Calculated properties

At the DFT-r2SCAN level, a (110) slab of cubic Ni7O12Y [Im-3] (remark: on the second side of (110), nearest to Ni and O) shows a r2SCAN H2* dissociation barrier of 0.33 eV, a H2 dissociation barrier starting from the gas-phase molecule at the r2SCAN level of 0.14 eV and a DFT-r2SCAN transition-state energy for bond cleavage in H2 of 0.14 eV.

At the DFT-r2SCAN level, the (131) surface of HfGaGe [Cmcm] (remark: on (131), next to Ga and Hf) shows a r2SCAN H2* dissociation barrier of 0.19 eV and a DFT-r2SCAN transition-state energy for bond cleavage in H2 of -0.21 eV.

At the DFT-r2SCAN level, a (10-11) slab of hexagonal BiGe2Pd6 [P-62m] (remark: on the second side of (10−11), next to Pd) shows a r2SCAN H2* dissociation barrier of 0.23 eV, a DFT-r2SCAN transition-state energy for bond cleavage in H2 of -0.16 eV and a DFT-r2SCAN energy of side-by-side H2 dissociation products of -0.57 eV.

At the DFT-r2SCAN level, the (110) surface of TiNiCuSn [F-43m] (remark: on (110), next to Ni and Ti) shows a r2SCAN H2* dissociation barrier of 0.29 eV and a DFT-r2SCAN transition-state energy for bond cleavage in H2 of -0.10 eV.

At the DFT-r2SCAN level, a (110) slab of cubic BiLiNi [F-43m] (remark: on (110), next to Ni) shows a r2SCAN H2* dissociation barrier of 0.04 eV, a DFT-r2SCAN transition-state energy for bond cleavage in H2 of -0.39 eV and a DFT-r2SCAN energy of side-by-side H2 dissociation products of -0.40 eV.

According to DFT-r2SCAN, the (101) surface of Rh2BiSb [Pmn21] (remark: on the Bi side of (101), next to Rh) has a r2SCAN H2* dissociation barrier of 0.01 eV, a DFT-r2SCAN energy of side-by-side H2 dissociation products of -0.30 eV and a DFT-r2SCAN transition-state energy for bond cleavage in H2 of -0.17 eV.

According to DFT-r2SCAN, a (010) slab of orthorhombic NaO4SiY [Pnma] (remark: on (010), next to Na, O and Y) has a r2SCAN H2* dissociation barrier of 0.08 eV, a DFT-r2SCAN transition-state energy for bond cleavage in H2 of -0.14 eV and a DFT-r2SCAN energy of side-by-side H2 dissociation products of -0.35 eV.

According to DFT-r2SCAN, a (01-18) slab of rhombohedral Bi4CuLu2Mg2Ni [R3m] (remark: on the second side of (01−18), next to Ni) has a r2SCAN H2* dissociation barrier of 0.04 eV and a DFT-r2SCAN transition-state energy for bond cleavage in H2 of -0.58 eV.

At the DFT-r2SCAN level, a (112) slab of tetragonal Pt2Sc2SnTe [P-4m2] (remark: on (112), next to Sc) shows a r2SCAN H2* dissociation barrier of 0.09 eV and a DFT-r2SCAN transition-state energy for bond cleavage in H2 of -0.21 eV.

According to DFT-r2SCAN, a (001) slab of tetragonal AsSc4Se4 [I4/m] (remark: on (001), nearest to As and Sc) has a r2SCAN H2* dissociation barrier of 1.12 eV, a H2 dissociation barrier starting from the gas-phase molecule at the r2SCAN level of 0.95 eV, a DFT-r2SCAN energy of side-by-side H2 dissociation products of 0.84 eV and a DFT-r2SCAN transition-state energy for bond cleavage in H2 of 0.95 eV.

According to DFT-r2SCAN, a (010) slab of orthorhombic MgO3Zn2 [Cmc2_1] (remark: on (010), next to Mg and O) has a r2SCAN H2* dissociation barrier of 0.20 eV, a DFT-r2SCAN transition-state energy for bond cleavage in H2 of -0.02 eV and a DFT-r2SCAN energy of side-by-side H2 dissociation products of -0.17 eV.

According to DFT-r2SCAN, a (111) slab of cubic AgCu4Ho [F-43m] (remark: on the Ho side of (111), nearest to Cu and Ho) has a r2SCAN H2* dissociation barrier of 0.38 eV, a H2 dissociation barrier starting from the gas-phase molecule at the r2SCAN level of 0.23 eV and a DFT-r2SCAN transition-state energy for bond cleavage in H2 of 0.23 eV.